DFT results

Compound  System  Functional  Remark  Result
(0001) face of beta-Si<sub>3</sub>N<sub>4</sub> carrying 6.0 OH and 6.0 NH groups per square nanometer  etch step (*N)2(*NH)Si(OH) + HCl(g) → (*N)2(*NH)SiCl + H2O(g) (HCl replacing OH), cell area 1.50 nm²  HSE06-D3(BJ)//r²SCAN+rVV10 with a ωB97M-V cluster correction  not checked against measurements; the surface is metastable, as it has a lower form  E<sub>ads</sub> of the reactant (negative if bound) -0.30 eV; overall reaction energy (isolated reactants to isolated products) 0.28 eV; energy change on forming the adsorbed products from the separated reactants -0.14 eV; energy required to desorb the volatile reaction product 0.42 eV
(101) surface of α-cristobalite SiO<sub>2</sub> with 4.9 Q³ silanols per nm²  reaction O-SiH2(NEt2)* + H → O-SiH2(NEtCHMe)* + H2 (hydrogen abstraction by a radical; following O-H* + SiH2(NEt2)2 → O-SiH2(NEt2)* + HNEt2; the grafted Si is bonded to one O of the surface), cell area 1.63 nm²  HSE06-D3(BJ)//r²SCAN+rVV10  not checked against measurements; no other adsorption site was searched  E<sub>ads</sub> before reaction (negative = bound) 0.05 eV
Si<sub>0.5</sub>Ge<sub>0.5</sub>(100)-(2×1) slab with every dimer atom bonded to a single F  etch step (*Si)GeF3 + HF(g) → *SiH + GeF4(g) (HF breaking the last Ge-Si back bond; once the site has reacted with 2 F2), starting geometry around one Ge atom: Ge-F bonds of 1.70, 1.74 and 1.75 Å, Ge-Si bond of 2.38 Å, in a cell of 1.22 nm²  ωB97M-V//r²SCAN+rVV10 with a CCSD(T) cluster correction  not checked against measurements; one random arrangement of the alloy  reactant adsorption energy before reaction (negative means binding) -0.30 eV; overall reaction energy, separated reactants to separated products -0.03 eV; energy of the adsorbed product state with respect to the separated reactants -0.52 eV; desorption energy of the gaseous reaction product 0.49 eV
Si(100)-(2×1), with one H on each dimer atom  reaction Si-H* + SiH4 → Si-SiH3* + H2 (ligand exchange on a hydrogen-ended surface), 1.18 nm² cell  HSE06-D3(BJ)//r²SCAN+rVV10 with a CCSD(T) cluster correction  not checked against measurements  E<sub>ads</sub> before reaction (negative = bound) -0.27 eV; overall reaction energy ΔE (isolated reactants → isolated products) -0.15 eV; pre-desorption reaction energy E<sub>rxn</sub> (vs. separated reactants) -0.18 eV; ΔE for desorption of the volatile product 0.03 eV